{"formula": "CdGeSrTe4", "sg": "#111", "case": "(100) slab, 21.0 Å thick film", "xc": "DFT (PBE)", "ionization potential [eV]": 5.33}
{"formula": "layered hexagonal AlN", "case": "(11-20) slab, 6.6 Å thick film", "measured": "AlN (P63mc): ionisation energy 9.5 eV (air-exposed epitaxial film, unchanged after sputter and anneal, synchrotron ARUPS)", "xc": "HSE06@PBE", "ionization potential [eV]": 5.72}
{"formula": "C49 TiSi2", "sg": "Cmcm", "measured": "TiSi2 (orthorhombic, Fddd): formation enthalpy -42.9 kcal/mol", "xc": "PET-MAD-S 1.6 (machine-learned potential)", "enthalpy of formation [eV atom⁻¹]": -0.55}
{"formula": "CNTiW", "sg": "#156", "case": "(11-20) slab, 5.7 Å thick film", "xc": "DFT (PBEsol)", "remark": "doubtful: it includes the strain energy of another functional's geometry", "surface energy γ [J m-2]": 3.49}
{"formula": "IrCo3", "sg": "P-6m2", "xc": "r2SCAN meta-GGA", "average DOS within approximately ±0.4 eV of the Fermi level [states/eV per atom]": 0.904, "spin polarization around the Fermi energy [%]": -49.00, "largest atomic spin magnetic moment [μB]": 1.965}
{"formula": "ordered PbSe0.8Te0.2", "sg": "#12", "case": "neutral Se vacancy (site 1 of 2), 30-atom cell, chemical potentials of the pure elements", "xc": "PET-OMat-S (machine-learned potential)", "energy of formation [eV]": 2.10}
{"formula": "MgN2Si", "sg": "#156", "xc": "PET-OMAD-S+D3(BJ) (machine-learned potential)", "volume [Å³ per atom]": 10.7}
{"formula": "GeSi3TaTi", "sg": "#5", "xc": "DFT (PBEsol)", "volume [Å³ per atom]": 14.4}
{"formula": "B2Mo2Ni", "sg": "#71", "xc": "DFT (PBE)", "average DOS within approximately ±0.2 eV of the Fermi level [states/eV per atom]": 0.365}
{"formula": "AsGaInN", "case": "(11-20)-oriented slab, ≈7-Å-thick layer with the outermost As substituted by P, indices in the ordered crystal's lattice basis", "xc": "DFT-LDA", "electron affinity (EA) [eV]": 4.64}
{"formula": "hcp Tl", "xc": "r2SCAN meta-GGA", "average DOS within approximately ±0.2 eV of the Fermi level [states/eV per atom]": 0.431, "mean Fermi speed [10⁵ m/s]": 10.91}
{"formula": "ScAlO3", "sg": "R3c", "case": "(11-20) surface, 7.7 Å film", "xc": "r2SCAN+D3(BJ)", "ionization potential [eV]": 6.84}
{"formula": "Al4Mg", "sg": "#12", "case": "(001) slab, 6.2 Å thick film", "xc": "DFT (PBEsol)", "average DOS within approximately ±0.2 eV of the Fermi level [states/eV per atom]": 0.454}
{"formula": "AlGa2N3", "sg": "#44", "case": "(100) slab, 6.3 Å thick film", "xc": "DFT (PBE)", "remark": "doubtful: it includes the strain energy of another functional's geometry", "surface energy γ [J m-2]": 2.03}
{"formula": "Mg2InAl3O8", "sg": "Cm", "case": "neutral O vacancy (site 6 of 8), 56-atom cell", "xc": "HSE06+D3(BJ)-ATM", "calculated maximum gap around the Fermi energy [eV]": 2.636, "calculated energy gap between occupied and unoccupied states [eV]": 2.636}
{"formula": "O2Ti-B", "case": "(001) slab, 12.7 Å thick film", "measured": "O2Ti (rutile, P42/mnm): mean surface energy 2.2 J/m² (surface enthalpy)", "xc": "PET-MAD-S 1.6+D3(BJ) (machine-learned potential)", "surface energy γ [J m-2]": 0.77}
{"formula": "NbS", "sg": "#187", "case": "(11-20) slab, 4.9 Å thick film", "xc": "r2SCAN meta-GGA", "⟨d_NN⟩ [Å]": 2.495, "slab thickness d between the centres of the outermost atoms [Å]": 3.766, "shortest interatomic distance d_min [Å]": 2.468}
{"formula": "Mo4S3Se4Te", "case": "atomically thin sheet", "xc": "HSE06 hybrid DFT", "calculated electronic band gap [eV]": 0.23}
{"formula": "CNNbTa", "sg": "#8", "xc": "DFT-LDA", "remark": "doubtful: it includes the strain energy of another functional's geometry", "enthalpy of formation [eV atom⁻¹]": -0.92}
{"formula": "cubic BN", "case": "Si dopant on a N site, site fraction 1/27", "xc": "MACE-MPA-0 (machine-learned potential)", "substitution energy E_sub [eV]": 10.66}
{"formula": "FeSTe", "sg": "#31", "case": "(010) slab, 9.6 Å thick film", "xc": "DFT (PBE)", "remark": "doubtful: it includes the strain energy of another functional's geometry", "surface energy γ [J m-2]": 1.11}
{"formula": "As2FeKNi", "sg": "#119", "xc": "DFT (PBE)", "volume [Å³ per atom]": 20.0}
{"formula": "Ge2S4Sc2Se", "sg": "#156", "xc": "DFT-LDA", "volume [Å³ per atom]": 19.8}
{"formula": "chalcopyrite MgP2Si", "case": "(110) slab, 12.2 Å thick film", "xc": "DFT (PBEsol)", "⟨d_NN⟩ [Å]": 2.292, "slab thickness d between the centres of the outermost atoms [Å]": 10.98, "shortest interatomic distance d_min [Å]": 2.126}